First-principles data

[transition-state theory on r2SCAN+rVV10] amorphous SiO2 surface with an OH density of 4.1 nm⁻², reaction O-H* + Mo(NtBu)2(NMe2)2 → O-Mo(NtBu)2(NMe2)* + HNMe2 (Mo(NtBu)2(NMe2)2 = bis(tert-butylimido)bis(dimethylamido)molybdenum) at a full inhibitor layer of (dimethylamino)trimethylsilane (bound by SiMe3(NMe2) + H* → SiC3H9* + C2H7N; 2.8 per nm²), less one molecule per cell,, supercell area 1.45 nm², p_gas = 10 Pa (remark: not checked against measurements; one patch of a glass that a learned potential made; the slab has a lower form; with estimated vibrations): Arrhenius activation energy Ea with the adsorbed state as initial state, T = 250 °C = 0.16 eV, log10(A / s⁻¹) for the reaction from the adsorbed state at 250 °C = 11.3, log10 of the forward rate constant from the adsorbed state (s⁻¹) at 250 °C = 9.8, log10 kr (reverse reaction, kr in s⁻¹) at 250 °C = 8.4, log10 of the reactive sticking probability at 250 °C = -3.9